DFT results

Ag3AsS4 in Pmn21; r2SCAN+rVV10; energy separation to the next conduction band at the CBM 0.71 eV; minimum energy spacing between the highest and second-highest valence bands near the band edge 0.00 eV; minimum eigenvalue of the hole effective-mass tensor 0.79 m₀; effective hole mass mh* along the direction of largest mass 3.28 m₀; energy separation between the VBM and the opposite-spin valence band edge 0.00 eV; vertical energy spacing from the valence band edge to the next band below 0.05 eV